crystal; case; theory; Bader net charge on the adsorbed molecule or its fragments [e]; VL shift upon adsorption [eV]
CO2/α-cristobalite SiO2(101), single-silanol density 4.9 nm⁻²; molecular adsorbate, areal density 0.61 nm⁻²; r2SCAN+rVV10; 0.00; -0.17